{"compound": "clean Pt(111) vs. amorphous SiO2 with 4.1 OH/nm²", "system": "initial uptake of dicarbonyl(cyclopentadienyl)(ethyl)ruthenium with no inhibitor, precursor at 10 Pa", "method": "transition-state theory on r²SCAN+rVV10 (no better than guessing on published processes)", "remark": "this method missed its lab check on sticking probabilities; first steps on ideal surfaces, not a film's selectivity; one patch of a glass that a learned potential made; the slab has a lower form; this approach missed its lab check on selectivity; uptake on Pt(111) may be too high; uptake on SiO2 is rough", "log10 of the Pt(111)/SiO2 uptake rate ratio at 150 °C": 6.3, "log10 of the Pt(111)/SiO2 uptake rate ratio at 250 °C": 6.1, "log10 of the Pt(111)/SiO2 uptake rate ratio at 350 °C": 5.9}